Relaxed structures from a DFT study of the reaction In-O-H* + ZnEt2 → In-O-ZnEt* + C2H6 (next cycle's ligand exchange; following O-H* + InMe3 → O-InMe2* + CH4 and then O-InMe2* + H2O → O-InMe(OH)* + CH4 and then O-InMe(OH)* + H2O → O-In(OH)2* + CH4; the grafted In is bonded to one O and one OH of the surface) on α-cristobalite SiO2(101) with 4.9 single silanols per nm²

They can include metastable forms, forms that only their symmetry keeps from distorting, and reference structures, such as a clean host or a free molecule. Many lattices were held, and may come from another functional. Learned potentials proposed many of the starting structures, and made any amorphous part.

A slab (4 C, 27 H, 1 In, 66 O, 32 Si and 1 Zn atoms), relaxed in r2SCAN+rVV10 with the first 40 atoms held:
131
Lattice="12.8567 0 0 -2.0524 12.6918 0 0 0 25" pbc="T T F"
H 7.08 2.814 6
H 3.353 5.987 6
H -0.375 9.16 6
H 8.755 12.333 6
H 1.73 0.184 6.474
H 10.859 3.357 6.474
H 7.132 6.53 6.474
H 3.405 9.703 6.474
O 5.86 1.102 7.332
O 2.133 4.275 7.332
O 11.262 7.448 7.332
O 7.535 10.621 7.332
Si 6.589 2.542 7.355
Si 2.862 5.715 7.355
Si -0.866 8.888 7.355
Si 8.264 12.061 7.355
Si 2.254 0.294 7.843
O 9.266 0.518 7.774
Si 11.383 3.467 7.843
O 5.539 3.691 7.774
Si 7.656 6.64 7.843
O 1.812 6.864 7.774
Si 3.929 9.813 7.843
O 10.942 10.037 7.774
O 0 2.816 7.898
O 9.129 5.989 7.898
O 5.402 9.162 7.898
O 1.675 12.335 7.898
Si 5.232 0.017 8.345
O 2.383 1.84 8.29
Si 1.505 3.19 8.345
O 11.512 5.013 8.29
Si 10.634 6.363 8.345
O 7.785 8.186 8.29
Si 6.907 9.536 8.345
O 4.058 11.358 8.29
O 7.806 2.577 8.414
O 4.078 5.75 8.414
O 0.351 8.923 8.414
O 9.48 12.096 8.414
Si 1.645 8.064 8.848
Si 10.775 11.237 8.847
Si 9.109 1.721 8.851
O 10.41 2.676 8.867
Si 5.377 4.897 8.86
O 6.686 5.843 8.866
O 2.954 9.014 8.868
O -0.774 12.188 8.866
O 5.258 0.632 9.847
O 1.55 3.817 9.831
O 10.662 7.012 9.82
O 6.976 10.145 9.835
O 1.404 7.464 10.326
O 10.51 10.653 10.323
O 8.934 1.149 10.356
O 5.178 4.379 10.383
O 0.146 2.101 11.231
O 9.276 5.277 11.203
O 5.561 8.407 11.217
O 1.757 11.614 11.204
Si 4.591 0.33 11.288
Si 0.914 3.527 11.283
Si 10.02 6.719 11.266
Si 6.337 9.825 11.274
O -0.122 4.711 11.643
O 8.972 7.885 11.645
O 5.294 11.028 11.594
O 3.622 1.543 11.712
Si 1.924 7.649 11.845
Si 11.071 10.807 11.832
Si 9.443 1.335 11.884
Si 5.67 4.551 11.918
O -0.33 10.125 11.911
O 3.4 7.015 11.989
O 10.916 0.734 12.123
O 7.156 3.953 12.099
O 2.067 9.206 12.241
O -1.622 12.362 12.239
O 9.502 2.886 12.317
Si 1.172 10.563 12.316
O 5.77 0.275 12.424
Si 12.479 1.061 12.368
O 2.077 3.535 12.406
Si 8.707 4.292 12.362
O 5.74 6.085 12.433
O 11.191 6.726 12.377
Si 4.899 7.472 12.375
O 7.462 9.857 12.431
Si 5.099 12.187 12.683
O 8.398 0.495 12.809
Si 3.391 2.692 12.838
Si -0.357 5.861 12.76
O 0.915 6.857 12.832
Si 8.808 9.018 12.802
O 10.048 10.05 12.823
O 4.673 3.694 12.867
O 5.015 8.351 13.731
O -0.146 1.729 13.835
O 8.896 5.025 13.807
O 1.257 11.215 13.764
H 9.803 5.075 14.144
H 0.751 1.66 14.195
O -0.718 5.179 14.194
H 3.095 5.566 14.177
H 5.261 10.533 14.214
O 4.844 11.414 14.15
O 3.068 2.099 14.3
H 8.392 7.435 14.312
O 8.695 8.349 14.267
H -0.321 4.321 14.387
H 4.321 8.455 14.422
H 6.306 1.865 14.674
H 7.609 3.018 14.738
H 3.636 1.455 14.795
In 2.787 11.236 15.058
C 6.775 2.616 15.323
C 2.996 5.573 15.266
H 2.402 4.691 15.53
H 2.387 6.452 15.519
Zn 5.51 4.069 15.567
O 3.433 9.41 15.628
H 4.915 6.483 15.723
O 4.495 0.362 15.827
C 4.355 5.571 15.97
H 2.801 8.896 16.14
H 5.268 0.772 16.232
H 7.986 1.115 16.382
C 7.339 1.975 16.597
H 4.215 5.6 17.059
H 7.939 2.691 17.165
H 6.565 1.635 17.3

A slab (4 C, 27 H, 1 In, 66 O, 32 Si and 1 Zn atoms), relaxed in r2SCAN+rVV10 with the first 40 atoms held:
131
Lattice="12.8567 0 0 -2.0524 12.6918 0 0 0 25" pbc="T T F"
H 7.08 2.814 6
H 3.353 5.987 6
H -0.375 9.16 6
H 8.755 12.333 6
H 1.73 0.184 6.474
H 10.859 3.357 6.474
H 7.132 6.53 6.474
H 3.405 9.703 6.474
O 5.86 1.102 7.332
O 2.133 4.275 7.332
O 11.262 7.448 7.332
O 7.535 10.621 7.332
Si 6.589 2.542 7.355
Si 2.862 5.715 7.355
Si -0.866 8.888 7.355
Si 8.264 12.061 7.355
Si 2.254 0.294 7.843
O 9.266 0.518 7.774
Si 11.383 3.467 7.843
O 5.539 3.691 7.774
Si 7.656 6.64 7.843
O 1.812 6.864 7.774
Si 3.929 9.813 7.843
O 10.942 10.037 7.774
O 0 2.816 7.898
O 9.129 5.989 7.898
O 5.402 9.162 7.898
O 1.675 12.335 7.898
Si 5.232 0.017 8.345
O 2.383 1.84 8.29
Si 1.505 3.19 8.345
O 11.512 5.013 8.29
Si 10.634 6.363 8.345
O 7.785 8.186 8.29
Si 6.907 9.536 8.345
O 4.058 11.358 8.29
O 7.806 2.577 8.414
O 4.078 5.75 8.414
O 0.351 8.923 8.414
O 9.48 12.096 8.414
Si 9.11 1.722 8.849
Si 1.646 8.063 8.849
Si 10.777 11.238 8.847
O 10.409 2.678 8.868
Si 5.378 4.897 8.86
O 6.684 5.847 8.864
O 2.953 9.016 8.868
O -0.773 12.19 8.867
O 1.543 3.828 9.823
O 10.646 7.012 9.822
O 6.972 10.149 9.834
O 5.237 0.625 9.851
O 1.414 7.457 10.327
O 10.53 10.663 10.331
O 8.942 1.141 10.352
O 5.193 4.371 10.377
O 0.104 2.13 11.214
O 9.211 5.322 11.221
O 5.498 8.456 11.217
Si 4.552 0.376 11.297
Si 0.883 3.553 11.264
Si 9.987 6.747 11.268
Si 6.304 9.856 11.264
O 1.722 11.652 11.259
O -0.16 4.745 11.594
O 8.962 7.94 11.634
O 5.275 11.08 11.557
O 3.585 1.598 11.685
Si 11.06 10.841 11.849
Si 9.434 1.359 11.88
Si 5.654 4.563 11.922
Si 1.909 7.649 11.853
O 3.382 7.015 12.044
O -0.347 10.154 11.986
O 7.129 3.942 12.146
O 10.899 0.754 12.161
O 2.052 9.211 12.227
O -1.632 12.401 12.239
O 9.498 2.917 12.276
O 5.744 0.328 12.428
Si 12.465 1.097 12.367
O 2.022 3.566 12.402
Si 8.679 4.309 12.375
O 5.758 6.116 12.377
O 11.157 6.744 12.382
Si 4.891 7.482 12.372
O 7.417 9.882 12.434
Si 1.171 10.572 12.356
Si -0.39 5.868 12.739
Si 5.071 12.231 12.651
O 8.371 0.534 12.802
Si 3.348 2.73 12.846
O 0.883 6.865 12.83
Si 8.78 9.062 12.798
O 10.007 10.11 12.827
O 4.618 3.753 12.851
O 5.046 8.341 13.741
O -0.138 1.781 13.828
O 8.887 5.008 13.829
O 1.309 11.166 13.829
H 0.782 1.775 14.139
O 4.823 11.43 14.112
O -0.736 5.143 14.158
H 9.798 5.079 14.151
H 5.286 10.573 14.191
O 3.129 2.104 14.293
H -0.4 4.247 14.281
H 8.288 7.52 14.335
O 8.682 8.396 14.265
H 4.407 8.385 14.479
H 7.86 2.365 14.855
In 2.857 11.194 15.11
H 9.574 2.21 15.239
H 6.6 4.587 15.152
H 3.454 0.327 15.396
H 5.056 5.367 15.467
Zn 4.443 2.344 15.632
C 8.57 2.222 15.676
H 8.439 0.06 15.808
O 3.589 9.441 15.762
O 4.275 0.262 15.922
C 5.891 4.843 15.943
H 8.498 3.103 16.318
C 8.288 0.938 16.441
H 3.124 9.054 16.509
H 6.395 5.562 16.602
C 5.423 3.606 16.715
H 7.257 0.912 16.811
H 6.267 3.103 17.194
H 8.948 0.833 17.306
H 4.746 3.901 17.527

A slab (4 C, 27 H, 1 In, 66 O, 32 Si and 1 Zn atoms), relaxed in r2SCAN+rVV10 with the first 40 atoms held:
131
Lattice="12.8567 0 0 -2.0524 12.6918 0 0 0 25" pbc="T T F"
H 7.08 2.814 6
H 3.353 5.987 6
H -0.375 9.16 6
H 8.755 12.333 6
H 1.73 0.184 6.474
H 10.859 3.357 6.474
H 7.132 6.53 6.474
H 3.405 9.703 6.474
O 5.86 1.102 7.332
O 2.133 4.275 7.332
O 11.262 7.448 7.332
O 7.535 10.621 7.332
Si 6.589 2.542 7.355
Si 2.862 5.715 7.355
Si -0.866 8.888 7.355
Si 8.264 12.061 7.355
Si 2.254 0.294 7.843
O 9.266 0.518 7.774
Si 11.383 3.467 7.843
O 5.539 3.691 7.774
Si 7.656 6.64 7.843
O 1.812 6.864 7.774
Si 3.929 9.813 7.843
O 10.942 10.037 7.774
O 0 2.816 7.898
O 9.129 5.989 7.898
O 5.402 9.162 7.898
O 1.675 12.335 7.898
Si 5.232 0.017 8.345
O 2.383 1.84 8.29
Si 1.505 3.19 8.345
O 11.512 5.013 8.29
Si 10.634 6.363 8.345
O 7.785 8.186 8.29
Si 6.907 9.536 8.345
O 4.058 11.358 8.29
O 7.806 2.577 8.414
O 4.078 5.75 8.414
O 0.351 8.923 8.414
O 9.48 12.096 8.414
Si 1.646 8.065 8.846
Si 10.774 11.237 8.847
Si 9.109 1.721 8.852
O 10.409 2.677 8.867
Si 5.376 4.895 8.864
O 6.685 5.843 8.864
O 2.956 9.014 8.868
O -0.774 12.188 8.866
O 5.273 0.643 9.839
O 1.539 3.829 9.824
O 10.662 6.99 9.834
O 6.974 10.138 9.837
O 1.407 7.476 10.33
O 10.51 10.657 10.325
O 8.941 1.146 10.357
O 5.166 4.383 10.385
O 0.117 2.114 11.212
O 9.241 5.288 11.236
O 5.566 8.404 11.244
O 1.766 11.616 11.161
Si 4.59 0.338 11.27
Si 0.901 3.53 11.27
Si 10.015 6.712 11.283
Si 6.338 9.824 11.278
O -0.124 4.723 11.645
O 5.295 11.03 11.587
O 3.602 1.54 11.672
O 8.993 7.903 11.659
Si 1.929 7.679 11.844
Si 11.075 10.824 11.832
Si 9.438 1.34 11.887
Si 5.647 4.529 11.93
O -0.322 10.148 11.907
O 3.393 7.029 12.012
O 10.91 0.741 12.145
O 7.132 3.92 12.09
O 2.071 9.232 12.248
O -1.623 12.382 12.23
O 9.498 2.893 12.315
Si 1.181 10.596 12.298
O 5.761 0.276 12.414
Si 12.475 1.077 12.365
O 2.062 3.532 12.386
Si 8.671 4.281 12.377
O 5.727 6.068 12.44
O 11.176 6.689 12.411
Si 4.901 7.46 12.395
O 7.467 9.869 12.43
Si 5.091 12.19 12.673
O 8.382 0.507 12.807
Si 3.37 2.675 12.816
Si -0.339 5.867 12.767
O 0.906 6.902 12.835
Si 8.818 9.04 12.809
O 10.059 10.07 12.831
O 4.655 3.657 12.858
O 1.277 11.288 13.727
O -0.121 1.762 13.82
O 8.81 4.981 13.84
O 5.017 8.34 13.757
O 4.842 11.411 14.137
H 0.788 1.695 14.158
O 2.984 2.033 14.24
H 9.698 5.077 14.203
O -0.552 5.192 14.239
H 5.24 10.52 14.189
H -0.297 4.264 14.324
H 2.782 5.111 14.304
O 8.705 8.388 14.282
H 8.253 7.542 14.362
H 4.315 8.422 14.437
H -0.263 9.18 14.497
H 3.611 1.505 14.789
H 11.494 7.853 14.834
In 2.783 11.288 15.048
H 3.894 6.164 15.144
C 2.971 5.583 15.275
C -0.771 8.644 15.302
Zn 1.515 6.8 15.656
H -1.488 9.341 15.749
O 3.348 9.449 15.656
O 4.598 0.453 15.764
H 4.042 3.866 16.119
H 2.614 8.996 16.093
C 0.213 8.079 16.33
H 5.272 0.782 16.365
C 3.195 4.521 16.358
H 2.323 3.872 16.478
H 0.703 8.906 16.869
H -0.337 7.545 17.118
H 3.399 4.973 17.334

A slab (4 C, 27 H, 1 In, 66 O, 32 Si and 1 Zn atoms), relaxed in r2SCAN+rVV10 with the first 40 atoms held:
131
Lattice="12.8567 0 0 -2.0524 12.6918 0 0 0 25" pbc="T T F"
H 7.08 2.814 6
H 3.353 5.987 6
H -0.375 9.16 6
H 8.755 12.333 6
H 1.73 0.184 6.474
H 10.859 3.357 6.474
H 7.132 6.53 6.474
H 3.405 9.703 6.474
O 5.86 1.102 7.332
O 2.133 4.275 7.332
O 11.262 7.448 7.332
O 7.535 10.621 7.332
Si 6.589 2.542 7.355
Si 2.862 5.715 7.355
Si -0.866 8.888 7.355
Si 8.264 12.061 7.355
Si 2.254 0.294 7.843
O 9.266 0.518 7.774
Si 11.383 3.467 7.843
O 5.539 3.691 7.774
Si 7.656 6.64 7.843
O 1.812 6.864 7.774
Si 3.929 9.813 7.843
O 10.942 10.037 7.774
O 0 2.816 7.898
O 9.129 5.989 7.898
O 5.402 9.162 7.898
O 1.675 12.335 7.898
Si 5.232 0.017 8.345
O 2.383 1.84 8.29
Si 1.505 3.19 8.345
O 11.512 5.013 8.29
Si 10.634 6.363 8.345
O 7.785 8.186 8.29
Si 6.907 9.536 8.345
O 4.058 11.358 8.29
O 7.806 2.577 8.414
O 4.078 5.75 8.414
O 0.351 8.923 8.414
O 9.48 12.096 8.414
Si 10.779 11.24 8.849
Si 9.106 1.72 8.852
O 10.409 2.673 8.867
Si 5.376 4.895 8.866
O 6.684 5.843 8.865
Si 1.646 8.067 8.854
O 2.958 9.013 8.867
O -0.773 12.193 8.865
O 5.302 0.639 9.832
O 1.538 3.819 9.83
O 10.631 6.994 9.83
O 6.978 10.137 9.836
O 10.554 10.679 10.343
O 8.906 1.145 10.351
O 5.166 4.381 10.388
O 1.396 7.527 10.356
Si 4.591 0.342 11.243
O 0.043 2.16 11.217
O 5.53 8.42 11.233
O 1.751 11.625 11.154
Si 0.86 3.56 11.266
O 9.193 5.319 11.26
Si 9.972 6.743 11.28
Si 6.307 9.84 11.263
O 5.261 11.054 11.532
O 3.586 1.56 11.561
O -0.134 4.782 11.607
O 8.958 7.948 11.641
Si 9.379 1.345 11.888
Si 5.609 4.542 11.945
Si 1.882 7.713 11.889
Si 11.055 10.881 11.868
O 3.352 7.072 12.048
O 10.852 0.743 12.134
O -0.337 10.24 12.052
O 7.092 3.944 12.152
O 9.446 2.899 12.302
O 2.021 9.266 12.328
O -1.662 12.446 12.261
O 5.735 0.301 12.409
Si 12.4 1.124 12.368
O 2.01 3.517 12.404
Si 8.641 4.3 12.404
O 5.674 6.083 12.44
O 11.147 6.752 12.389
Si 4.87 7.488 12.397
O 7.416 9.889 12.435
Si 1.192 10.664 12.355
Si 3.335 2.648 12.737
Si 5.048 12.176 12.66
O 8.333 0.503 12.811
O 4.578 3.672 12.848
Si -0.394 5.894 12.758
Si 8.781 9.075 12.803
O 10.007 10.125 12.828
O 0.861 6.913 12.858
O 1.396 11.465 13.734
O -0.244 1.827 13.825
O 5.007 8.361 13.76
O 8.834 4.985 13.864
H 3.139 0.841 14.014
O 3.035 1.806 14.107
H 5.188 10.423 14.062
O 4.803 11.325 14.079
H 0.635 1.731 14.219
H 9.739 5.075 14.193
O -0.732 5.159 14.17
H -0.431 4.249 14.285
O 8.699 8.421 14.274
H 8.246 7.577 14.374
H 4.284 8.444 14.432
H 6.062 2.619 14.847
In 2.807 11.181 15.187
O 3.248 9.243 15.535
H 6.687 4.075 15.595
H 6.028 0.66 15.834
C 6.163 3.136 15.81
H 4.203 4.039 15.892
H 2.535 8.738 15.937
H 0.507 11.4 15.99
O 5.239 0.205 16.152
H 6.844 2.545 16.436
C 4.806 3.345 16.493
Zn 3.743 1.721 16.75
H 1.386 0.688 16.847
C 0.587 11.645 17.063
C 2.351 0.439 17.306
H 4.96 3.855 17.452
H -0.123 10.963 17.548
H 1.577 11.356 17.455
H 2.194 0.585 18.382

A slab (4 C, 27 H, 1 In, 66 O, 32 Si and 1 Zn atoms), relaxed in r2SCAN+rVV10 with the first 40 atoms held:
131
Lattice="12.8567 0 0 -2.0524 12.6918 0 0 0 25" pbc="T T F"
H 7.08 2.814 6
H 3.353 5.987 6
H -0.375 9.16 6
H 8.755 12.333 6
H 1.73 0.184 6.474
H 10.859 3.357 6.474
H 7.132 6.53 6.474
H 3.405 9.703 6.474
O 5.86 1.102 7.332
O 2.133 4.275 7.332
O 11.262 7.448 7.332
O 7.535 10.621 7.332
Si 6.589 2.542 7.355
Si 2.862 5.715 7.355
Si -0.866 8.888 7.355
Si 8.264 12.061 7.355
Si 2.254 0.294 7.843
O 9.266 0.518 7.774
Si 11.383 3.467 7.843
O 5.539 3.691 7.774
Si 7.656 6.64 7.843
O 1.812 6.864 7.774
Si 3.929 9.813 7.843
O 10.942 10.037 7.774
O 0 2.816 7.898
O 9.129 5.989 7.898
O 5.402 9.162 7.898
O 1.675 12.335 7.898
Si 5.232 0.017 8.345
O 2.383 1.84 8.29
Si 1.505 3.19 8.345
O 11.512 5.013 8.29
Si 10.634 6.363 8.345
O 7.785 8.186 8.29
Si 6.907 9.536 8.345
O 4.058 11.358 8.29
O 7.806 2.577 8.414
O 4.078 5.75 8.414
O 0.351 8.923 8.414
O 9.48 12.096 8.414
Si 9.102 1.719 8.85
O 10.41 2.669 8.868
Si 5.379 4.897 8.861
O 6.685 5.846 8.864
Si 1.646 8.066 8.853
O 2.956 9.014 8.868
Si 10.777 11.24 8.851
O -0.773 12.191 8.865
O 5.292 0.617 9.843
O 1.54 3.798 9.84
O 10.644 6.998 9.829
O 6.989 10.154 9.828
O 8.867 1.143 10.341
O 10.543 10.687 10.347
O 5.187 4.38 10.381
O 1.405 7.51 10.35
O 5.534 8.425 11.184
O 1.72 11.638 11.201
Si 4.589 0.338 11.264
O 0.063 2.144 11.256
Si 0.894 3.537 11.294
O 9.271 5.278 11.256
Si 10.011 6.721 11.286
Si 6.316 9.839 11.25
O 5.268 11.043 11.542
O 3.616 1.58 11.584
O -0.099 4.76 11.642
O 8.969 7.9 11.658
Si 9.38 1.31 11.866
Si 5.665 4.565 11.923
Si 1.911 7.698 11.875
Si 11.044 10.857 11.876
O 10.848 0.665 12.027
O 3.385 7.063 12.026
O -0.35 10.202 12.035
O 7.142 3.951 12.12
O 9.48 2.856 12.305
O 2.033 9.255 12.305
O -1.676 12.414 12.314
O 5.736 0.269 12.426
Si 12.373 1.089 12.356
O 2.052 3.498 12.422
Si 8.695 4.27 12.397
O 5.741 6.11 12.402
O 11.193 6.75 12.387
Si 4.903 7.495 12.363
O 7.422 9.857 12.425
Si 1.169 10.633 12.367
Si 5.057 12.161 12.673
O 8.349 0.478 12.813
Si 3.412 2.684 12.756
O 4.631 3.733 12.842
Si -0.356 5.888 12.775
Si 8.778 9.036 12.807
O 10.001 10.09 12.832
O 0.908 6.9 12.863
O 5.033 8.371 13.723
O 12.524 1.86 13.78
O 1.334 11.363 13.789
O 8.883 4.958 13.856
H 5.208 10.388 14.04
H 2.992 0.996 14.15
O 4.823 11.291 14.092
O 3.316 1.908 14.178
H 9.784 5.031 14.199
O -0.699 5.187 14.201
O 8.681 8.395 14.283
H -0.322 4.315 14.376
H 8.248 7.542 14.385
H 4.29 8.437 14.389
H 6.277 2.069 14.512
H 12.628 1.383 14.608
In 2.826 11.049 15.12
H 7.51 3.091 15.247
O 3.204 9.081 15.434
C 6.7 2.386 15.473
H 2.403 8.552 15.523
H 1.205 2.797 15.736
H 7.192 1.508 15.916
H 5.31 3.951 15.968
H 1.999 0.429 16.357
C 5.633 2.991 16.395
O 2.944 12.544 16.441
H 5.917 0.12 16.559
Zn 4.002 1.932 16.643
C 1.103 2.367 16.74
H 0.075 1.983 16.838
C 2.178 1.307 17.001
H 1.184 3.201 17.442
H 6.086 3.247 17.361
H 2.084 0.928 18.026

A slab (4 C, 27 H, 1 In, 66 O, 32 Si and 1 Zn atoms), relaxed in r2SCAN+rVV10 with the first 40 atoms held:
131
Lattice="12.8567 0 0 -2.0524 12.6918 0 0 0 25" pbc="T T F"
H 7.08 2.814 6
H 3.353 5.987 6
H -0.375 9.16 6
H 8.755 12.333 6
H 1.73 0.184 6.474
H 10.859 3.357 6.474
H 7.132 6.53 6.474
H 3.405 9.703 6.474
O 5.86 1.102 7.332
O 2.133 4.275 7.332
O 11.262 7.448 7.332
O 7.535 10.621 7.332
Si 6.589 2.542 7.355
Si 2.862 5.715 7.355
Si -0.866 8.888 7.355
Si 8.264 12.061 7.355
Si 2.254 0.294 7.843
O 9.266 0.518 7.774
Si 11.383 3.467 7.843
O 5.539 3.691 7.774
Si 7.656 6.64 7.843
O 1.812 6.864 7.774
Si 3.929 9.813 7.843
O 10.942 10.037 7.774
O 0 2.816 7.898
O 9.129 5.989 7.898
O 5.402 9.162 7.898
O 1.675 12.335 7.898
Si 5.232 0.017 8.345
O 2.383 1.84 8.29
Si 1.505 3.19 8.345
O 11.512 5.013 8.29
Si 10.634 6.363 8.345
O 7.785 8.186 8.29
Si 6.907 9.536 8.345
O 4.058 11.358 8.29
O 7.806 2.577 8.414
O 4.078 5.75 8.414
O 0.351 8.923 8.414
O 9.48 12.096 8.414
Si 9.111 1.723 8.85
Si 1.644 8.063 8.848
O 10.41 2.679 8.866
Si 5.377 4.893 8.856
O 6.68 5.849 8.866
O 2.954 9.014 8.868
Si 10.78 11.237 8.853
O -0.773 12.192 8.866
O 5.232 0.631 9.846
O 1.545 3.851 9.81
O 10.665 7.019 9.817
O 6.945 10.146 9.84
O 1.392 7.463 10.324
O 10.565 10.663 10.344
O 8.955 1.159 10.359
O 5.193 4.325 10.359
O 0.157 2.13 11.211
O 9.21 5.353 11.213
Si 4.581 0.385 11.304
Si 0.895 3.572 11.253
Si 10.008 6.764 11.262
O 5.471 8.533 11.304
Si 6.316 9.912 11.303
O 1.778 11.649 11.317
O -0.166 4.741 11.594
O 8.991 7.962 11.622
O 5.331 11.16 11.619
O 3.593 1.598 11.691
Si 1.922 7.635 11.84
Si 9.478 1.399 11.875
Si 5.678 4.525 11.893
Si 11.099 10.845 11.865
O 3.394 6.976 11.958
O -0.303 10.173 12.026
O 10.938 0.779 12.14
O 7.159 3.919 12.115
O 2.078 9.188 12.242
O -1.605 12.407 12.249
O 9.564 2.962 12.257
O 5.783 6.09 12.299
Si 4.892 7.439 12.344
O 5.78 0.398 12.415
Si 12.504 1.109 12.37
O 2.061 3.626 12.365
Si 8.699 4.323 12.359
O 11.174 6.751 12.382
O 7.466 9.915 12.432
Si 1.222 10.561 12.407
Si -0.378 5.867 12.741
Si 5.112 12.323 12.703
O 8.418 0.624 12.833
Si 3.355 2.759 12.811
O 0.909 6.845 12.828
Si 8.808 9.071 12.796
O 10.047 10.106 12.843
O 4.655 3.73 12.858
O -0.103 1.805 13.822
O 8.888 5.022 13.821
O 4.967 8.144 13.812
O 1.362 11.133 13.89
H 0.813 1.783 14.148
O 2.951 2.16 14.248
H 9.795 5.043 14.16
O -0.731 5.146 14.159
O 8.658 8.362 14.243
O 4.826 11.65 14.188
H -0.383 4.255 14.296
H 8.511 7.409 14.252
H 4.735 7.571 14.556
H 5.541 11.149 14.691
H 3.589 1.657 14.824
H 7.25 11.135 14.882
In 2.863 11.542 15.138
H 5.004 6.014 15.543
O 4.548 0.731 15.761
C 6.951 10.823 15.894
H 3.53 6.891 16.003
Zn 5.743 9.272 16.209
H 7.864 10.312 16.233
H 5.251 1.146 16.269
O 3.695 10.128 16.331
C 4.48 6.49 16.384
H 5.823 12.624 16.454
H 3.088 9.471 16.689
H 9.596 0.05 16.788
C 6.696 12.048 16.782
H 4.206 5.665 17.052
C 5.346 7.55 17.078
H 6.295 7.089 17.375
H 6.505 11.758 17.819
H 4.86 7.835 18.022

A slab (2 C, 21 H, 1 In, 66 O, 32 Si and 1 Zn atoms), relaxed in r2SCAN+rVV10 with the first 40 atoms held:
123
Lattice="12.8567 0 0 -2.0524 12.6918 0 0 0 25" pbc="T T F"
H 7.08 2.814 6
H 3.353 5.987 6
H -0.375 9.16 6
H 8.755 12.333 6
H 1.73 0.184 6.474
H 10.859 3.357 6.474
H 7.132 6.53 6.474
H 3.405 9.703 6.474
O 5.86 1.102 7.332
O 2.133 4.275 7.332
O 11.262 7.448 7.332
O 7.535 10.621 7.332
Si 6.589 2.542 7.355
Si 2.862 5.715 7.355
Si -0.866 8.888 7.355
Si 8.264 12.061 7.355
Si 2.254 0.294 7.843
O 9.266 0.518 7.774
Si 11.383 3.467 7.843
O 5.539 3.691 7.774
Si 7.656 6.64 7.843
O 1.812 6.864 7.774
Si 3.929 9.813 7.843
O 10.942 10.037 7.774
O 0 2.816 7.898
O 9.129 5.989 7.898
O 5.402 9.162 7.898
O 1.675 12.335 7.898
Si 5.232 0.017 8.345
O 2.383 1.84 8.29
Si 1.505 3.19 8.345
O 11.512 5.013 8.29
Si 10.634 6.363 8.345
O 7.785 8.186 8.29
Si 6.907 9.536 8.345
O 4.058 11.358 8.29
O 7.806 2.577 8.414
O 4.078 5.75 8.414
O 0.351 8.923 8.414
O 9.48 12.096 8.414
Si 9.11 1.721 8.85
O 10.408 2.679 8.865
Si 5.378 4.891 8.854
O 6.679 5.85 8.865
Si 1.651 8.066 8.852
O 2.956 9.02 8.866
Si 10.776 11.236 8.852
O -0.774 12.188 8.867
O 5.227 0.646 9.837
O 1.528 3.842 9.817
O 10.667 7.012 9.82
O 6.928 10.175 9.828
O 1.465 7.483 10.347
O 10.528 10.651 10.335
O 8.95 1.146 10.354
O 5.194 4.311 10.352
O 0.134 2.141 11.243
O 9.198 5.342 11.208
Si 4.559 0.407 11.291
Si 0.88 3.58 11.267
Si 9.989 6.755 11.254
O 5.476 8.516 11.255
Si 6.274 9.925 11.273
O 1.743 11.676 11.276
O -0.166 4.769 11.601
O 8.963 7.956 11.59
O 5.265 11.138 11.626
O 3.571 1.623 11.67
Si 9.457 1.379 11.877
Si 5.675 4.514 11.886
Si 1.932 7.7 11.882
Si 11.067 10.824 11.854
O -0.33 10.164 11.983
O 7.154 3.91 12.125
O 3.408 7.082 12.132
O 10.917 0.765 12.152
O -1.643 12.385 12.239
O 9.55 2.944 12.254
O 5.798 6.087 12.253
O 2.058 9.256 12.277
O 5.76 0.428 12.397
Si 12.483 1.096 12.385
O 2.047 3.644 12.378
Si 8.696 4.309 12.359
O 11.14 6.759 12.391
Si 4.953 7.453 12.367
O 7.43 9.947 12.405
Si 1.174 10.622 12.393
Si -0.389 5.9 12.741
Si 8.75 9.069 12.748
Si 5.062 12.317 12.705
O 8.387 0.599 12.819
Si 3.342 2.765 12.812
O 0.88 6.901 12.821
O 10.026 10.054 12.835
O 4.641 3.74 12.851
O -0.112 1.758 13.846
O 8.921 5.01 13.816
O 5.175 8.121 13.85
O 1.265 11.256 13.844
H 0.808 1.741 14.162
O 2.942 2.154 14.242
H 9.825 4.957 14.161
O -0.736 5.199 14.17
H 6.093 8.126 14.166
O 8.378 8.335 14.156
O 4.764 11.651 14.195
H 8.739 7.452 14.302
H -0.283 4.375 14.384
H 5.226 10.85 14.482
H 2.676 6.024 14.572
H 3.554 1.6 14.806
In 2.717 11.41 15.235
H 5.09 5.644 15.285
C 3.006 6.239 15.594
Zn 3.287 8.134 15.723
O 4.441 0.637 15.759
H 4.043 4.336 15.819
C 4.244 5.407 15.938
O 3.536 9.859 16.112
H 2.169 5.97 16.248
H 5.074 1.028 16.367
H 4.574 5.567 16.969
